{"compound": "gas-phase dissociative ionization e⁻ + PhNMe2 → Ph + NMe2⁺ (rearranged) + 2 e⁻", "system": "parent molecule: N,N-dimethylaniline", "method": "PBE0-D3(BJ)//ωB97X-D3(BJ)", "thermochemical threshold energy at 0 K [eV]": 9.80}
{"compound": "freestanding Hf₀.₅Zr₀.₅O₂ membrane with (101) faces and 6 cation layers, derived from the tetragonal P42/nmc polymorph", "system": "indexed on a 3.6 × 3.6 × 5.2 Å cell, Hf and Zr in alternate planes, 1×2 cell, bare, doped with 1 Si for Hf per 90 Å² cell, dopants in the middle layers", "method": "LDA on r2SCAN+rVV10 geometries", "remark": "not checked against measurements; its sign can depend on which middle layer the dopants took", "change on doping in the vacuum-level step (face with the higher vacuum level before doping minus face with the lower vacuum level before doping) [eV]": -0.02}
{"compound": "amorphous In-Ga-Zn oxide (In:Ga:Zn = 1:3:6)", "system": "H atom (neighbours Ga at 1.59 Å (which has 3 O), Ga at 2.09 Å (3 O); nearest O at 2.56 and 2.56 Å) at an O vacancy holding one H (charge 0; as H on metal; the missing O was bonded to 2 Ga and 2 Zn; nearest metals Ga at 1.8 Å, Ga at 2.1 Å, Zn at 2.5 Å, Zn at 2.9 Å and Zn at 2.9 Å)", "method": "r2SCAN", "remark": "a learned potential made the glass; this form is never the stable one in HSE06", "net s spin on the atom (in its PAW sphere) [electrons]": 0.007}
{"compound": "zircon-type HfSiO₄", "system": "Sn incorporated on the Hf sublattice, charge -1, spin 1/2, about D2d symmetry, nucleus: Si with 4 O at 1.61 to 1.63 Å, 3.02 Å from the atom with the most spin, mean of 2 alike", "method": "PBEsol on HSE06 geometries", "remark": "this charge is never the stable one; the isotropic part lacks core polarization", "isotropic ²⁹Si hyperfine coupling a [MHz]": 2.30, "axial ²⁹Si hyperfine coupling b (A∥ = a + 2b) [MHz]": -0.78}